Q: What does r2SCAN shifted to the HSE06 gap give for RaSiH6 (R-3m, No. 166)?
A: The ordinary refractive index at 589 nm is 1.99 and the refractive index at 589 nm for light polarized along c is 2.06.

Q: What does r2SCAN+U shifted to the HSE06 gap give for NiMn2Ti3P6O24 (R3, No. 146)?
A: The ordinary refractive index at 589 nm is 1.85 and the refractive index at 589 nm for light polarized along c is 1.88.

Task: estimate the r2SCAN shifted to the HSE06 gap result for LiCmW2O8 (P-1).
Answer: refractive index at 589 nm in a direction 42° from the a axis 2.07, refractive index at 589 nm at 24° to the c axis 2.11 and refractive index n at 46° from [010] (λ = 589 nm) 2.16

Q: What does r2SCAN shifted to the HSE06 gap+SOC give for NpIn2TlO8 (Cmmm, No. 65)?
A: The index of refraction for a-polarized light (589 nm) is 2.43, the refractive index along the b axis at 589 nm is 2.21 and the refractive index at 589 nm for light polarized along c is 2.38.

Task: estimate the r2SCAN+rVV10 shifted to the HSE06 gap result for C12H18N2Zn (P-1).
Answer: refractive index n at 41° from [010] (λ = 589 nm) 1.64, refractive index at 589 nm in a direction 50° from the a axis 1.82 and refractive index at 589 nm at 28° to the c axis 1.95

Q: What does r2SCAN+rVV10 shifted to the HSE06 gap give for SnSrSe2 (P21/c, No. 14)?
A: The refractive index along the b axis at 589 nm is 3.52, the refractive index at 589 nm at 17° to the c axis is 3.82 and the refractive index at 589 nm in a direction 13° from the a axis is 4.12.

Task: estimate the r2SCAN shifted to the HSE06 gap result for potassium tetrafluoroaurate (I4/mcm, No. 140).
Answer: ordinary refractive index at 589 nm 1.55 and refractive index at 589 nm for light polarized along c 1.64

Q: What does r2SCAN+rVV10 shifted to the HSE06 gap give for C5H4OS3 (P21/c, No. 14)?
A: The refractive index at 589 nm in a direction 23° from the a axis is 1.76, the refractive index along the b axis at 589 nm is 2.17 and the refractive index at 589 nm at 16° to the c axis is 2.24.

Q: What does r2SCAN shifted to the HSE06 gap give for KLiPO3F·H2O (P21/c, No. 14)?
A: The refractive index along the b axis at 589 nm is 1.48, the refractive index at 589 nm in a direction 6° from the a axis is 1.48 and the refractive index at 589 nm approximately along c* is 1.50.

Q: What does r2SCAN+rVV10 shifted to the HSE06 gap give for C8H14AgNO5S (P-1, No. 2)?
A: The refractive index n at 26° from [010] (λ = 589 nm) is 1.62, the refractive index at 589 nm in a direction 26° from the a axis is 1.82 and the refractive index at 589 nm at 4° to the c axis is 1.89.

Task: estimate the r2SCAN+rVV10 shifted to the HSE06 gap result for V2BaO2F8 (P-1, No. 2).
Answer: 589 nm index of refraction with vibration direction approximately normal to (100) 1.70, refractive index along the b axis at 589 nm 1.72 and refractive index at 589 nm at 19° to the c axis 1.90

Task: estimate the r2SCAN shifted to the HSE06 gap result for TiCaK2O4 (Pmn21, No. 31).
Answer: index of refraction for a-polarized light (589 nm) 1.73, refractive index along the b axis at 589 nm 1.71 and refractive index at 589 nm for light polarized along c 1.73

Task: estimate the r2SCAN shifted to the HSE06 gap result for PbAg2GeS4 (Ama2, No. 40).
Answer: index of refraction for a-polarized light (589 nm) 3.03, refractive index along the b axis at 589 nm 2.95 and refractive index at 589 nm for light polarized along c 2.99

Q: What does r2SCAN shifted to the HSE06 gap give for Ca3H5Br (Cmcm, No. 63)?
A: The index of refraction for a-polarized light (589 nm) is 2.06, the refractive index along the b axis at 589 nm is 2.06 and the refractive index at 589 nm for light polarized along c is 2.08.

Task: estimate the r2SCAN shifted to the HSE06 gap result for PrBaLiO3 (P21/m, No. 11).
Answer: refractive index at 589 nm in a direction 37° from the a axis 1.92, refractive index at 589 nm at 49° to the c axis 1.96 and refractive index along the b axis at 589 nm 1.96

Q: What does r2SCAN+rVV10 shifted to the HSE06 gap give for InPb2NaCl8 (P2/m, No. 10)?
A: The refractive index at 589 nm at 40° to the c axis is 1.96, the refractive index at 589 nm in a direction 40° from the a axis is 1.98 and the refractive index along the b axis at 589 nm is 1.98.

Q: What does r2SCAN shifted to the HSE06 gap give for NaKRbF4 (Cmc21, No. 36)?
A: The index of refraction for a-polarized light (589 nm) is 2.50, the refractive index along the b axis at 589 nm is 2.12 and the refractive index at 589 nm for light polarized along c is 1.56.

Task: estimate the r2SCAN shifted to the HSE06 gap+SOC result for potassium pentafluorobismuthate(III) (Pnma, No. 62).
Answer: index of refraction for a-polarized light (589 nm) 1.58, refractive index along the b axis at 589 nm 1.61 and refractive index at 589 nm for light polarized along c 1.61

Q: What does r2SCAN shifted to the HSE06 gap give for ZnCm6Si2S14 (P3, No. 143)?
A: The ordinary refractive index at 589 nm is 2.77 and the refractive index at 589 nm for light polarized along c is 2.75.

Q: What does r2SCAN+rVV10 shifted to the HSE06 gap give for Np2MnTl2Se6 (C2/m, No. 12)?
A: The refractive index n at 45° from [010] (λ = 589 nm) is 2.95, the refractive index at 589 nm at 28° to the c axis is 3.09 and the refractive index n for 589 nm light polarised in a different direction, also at 45° to [010] is 3.23.

Q: What does r2SCAN+rVV10 shifted to the HSE06 gap give for SnZnLa2Se5 (Cmc21, No. 36)?
A: The index of refraction for a-polarized light (589 nm) is 3.74, the refractive index along the b axis at 589 nm is 3.82 and the refractive index at 589 nm for light polarized along c is 3.78.

Task: estimate the r2SCAN+U shifted to the HSE06 gap result for Na2UO3 (C2/m).
Answer: RI (λ = 589 nm, ⊥ ab plane) 1.81, index of refraction for a-polarized light (589 nm) 1.98 and refractive index along the b axis at 589 nm 2.02

Task: estimate the r2SCAN shifted to the HSE06 gap result for BeCu2SiSe4 (I-42m, No. 121).
Answer: ordinary refractive index at 589 nm 2.93 and refractive index at 589 nm for light polarized along c 3.09

Q: What does r2SCAN shifted to the HSE06 gap give for monoclinic double perovskite NbSmSr2O6?
A: The refractive index at 589 nm approximately along c* is 2.05, the refractive index along the b axis at 589 nm is 2.06 and the refractive index at 589 nm in a direction 7° from the a axis is 2.06.